Calculations on interstitial H in beta-Si3N4 [P63/m] (net spin 0 μB at charge +1 and 1 μB at charge 0, in a metastable form at charge 0) with HISS (remark: one charge is never the lowest (negative U); such values missed their lab check) yield a vertical photoionisation energy for electron release from charge state 0 of 2.69 eV and a vertical photoluminescence energy for hole capture at charge 0 of 3.93 eV.
With HISS, we obtain for a B interstitial (B_i) in monoclinic HfO2 [P2_1/c, #14] (spin state with total moment 1 μB for defect charge 0 and 0 μB for defect charge -1) (remark: one charge is never the lowest (negative U); such values missed their lab check) a vertical photoionisation energy for electron release from charge state -1 of 2.77 eV.
Calculations on a substitutional Sb impurity at the Al site (Sb_Al) in alpha-Al2O3 [R-3c, #167] (spin state with total moment 1 μB for defect charge -3 and 0 μB for defect charge -4, metastable form of the defect at charge -4) with HISS (remark: one charge is never the lowest (negative U); an unsure charge correction; such values missed their lab check) yield a vertical photoionisation energy for electron release from charge state -4 of 2.62 eV and a vertical photoluminescence energy for hole capture at charge -4 of 6.83 eV.
With HISS, we obtain for a substitutional Y impurity at the La site (Y_La) in A-La2O3 (spin state with total moment 0 μB for defect charge 0 and 1 μB for defect charge -1) (remark: such values missed their lab check) a vertical photoionisation energy for electron release from charge state -1 of 1.22 eV.
With r2SCAN, we obtain for interstitial H in HfZrO4 [Pc] (net spin 1 μB at charge 0 and 0 μB at charge -1) (remark: one charge is never the lowest (negative U); such energies were too low in their lab check) a vertical photoionisation energy for electron release from charge state -1 of 4.29 eV.
Calculations on the Sn-Pt pair (Sn_Si–Pt_Si) in Si (spin state with total moment 0 μB for defect charge 0 and 1 μB for defect charge -1) with r2SCAN (remark: the spin is unsure; such energies were too low in their lab check) yield a vertical photoionisation energy for electron release from charge state -1 of 0.10 eV and a vertical photoluminescence energy for hole capture at charge -1 of 0.67 eV.
With r2SCAN, we obtain for As on N's site next to a vacancy of Ga in wurtzite GaN [P63mc] (net spin 0 μB at charge -1 and 1 μB at charge -2) (remark: the same atoms are lower as another defect; one charge is never the lowest (negative U); such energies were too low in their lab check) a vertical photoionisation energy for electron release from charge state -2 of 0.86 eV and a vertical photoluminescence energy for hole capture at charge -2 of 1.50 eV.
With HISS, we obtain for an oxygen–gallium divacancy (Va_O–Va_Ga) in monoclinic InGaZnO4 [P2/m, #10] (with an ordered cation distribution, O site with local environment 2 Ga + 2 Zn, mean neighbour distance 2.03 Å, net spin moment 1 μB when the charge is +2 and 2 μB when it is +1, in a metastable geometry when it is +1) (remark: one charge is never the lowest (negative U); such values missed their lab check) a vertical photoionisation energy for electron release from charge state +1 of 1.90 eV and a vertical photoluminescence energy for hole capture at charge +1 of 2.15 eV.
With DD-r²SCAN, we obtain for a substitutional F impurity at the C site (F_C) in 4H-SiC (at the k site of C, total magnetic moment 0 μ_B for q = +1 and 1 μ_B for q = 0) (remark: such values missed their lab check) a vertical photoionisation energy for electron release from charge state 0 of 1.39 eV and a vertical photoluminescence energy for hole capture at charge 0 of 2.12 eV.
With HSE06, we obtain for a vacant Si site (Va_Si) in zinc-blende SiGe (ordered alloy, total magnetic moment 2 μB for q = -2 and 1 μB for q = -3) (remark: the spin is unsure; such energies were too low in their lab check) a vertical photoionisation energy for electron release from charge state -3 of 0.15 eV and a vertical photoluminescence energy for hole capture at charge -3 of 0.94 eV.
Calculations on the vacancy-As pair (Va_O–As_Si) in low quartz (SiO2) (spin state with total moment 0 μB for defect charge +1 and 1 μB for defect charge 0, metastable form of the defect at charge 0) with HSE06 (remark: such energies were too low in their lab check) yield a vertical photoionisation energy for electron release from charge state 0 of 5.63 eV and a vertical photoluminescence energy for hole capture at charge 0 of 2.19 eV.
With r2SCAN, we obtain for a substitutional Ca impurity at the Zr site (Ca_Zr) in m-ZrO2 (spin state with total moment 1 μB for defect charge -1 and 0 μB for defect charge -2) (remark: one charge is never the lowest (negative U); the host also self-traps holes; such energies were too low in their lab check) a vertical excitation energy from the VBM to the defect level, initial charge state -1 of 1.16 eV.
With r2SCAN, we obtain for an oxygen divacancy (Va_O–Va_O) in monoclinic Ga2O3 (O sites: CN = 3 to Ga, d_avg = 1.91 Å, and CN = 4 to Ga, d_avg = 2.01 Å, M = 1 μB (q = +3), 0 μB (q = +2), metastable at q = +2) (remark: one charge is never the lowest (negative U); the pair isn't bound at some charges; the host also self-traps holes; such energies were too low in their lab check) a vertical excitation energy from the VBM to the defect level, initial charge state +3 of 2.12 eV.
With DD-r²SCAN, we obtain for Ru on Ge's site in diamond-cubic Ge [Fd-3m] (net spin 0 μB at charge 0 and 1 μB at charge -1) (remark: one charge would lose its carrier to a band; such values missed their lab check) a vertical photoionisation energy for electron release from charge state -1 of 0.07 eV and a vertical photoluminescence energy for hole capture at charge -1 of 0.63 eV.
With r2SCAN, we obtain for S on O's site in bixbyite In2O3 [Ia-3] (net spin 1 μB at charge +1 and 0 μB at charge 0) (remark: one charge is never the lowest (negative U); the host also self-traps holes; such energies were too low in their lab check) a vertical excitation energy from the VBM to the defect level, initial charge state +1 of 1.45 eV.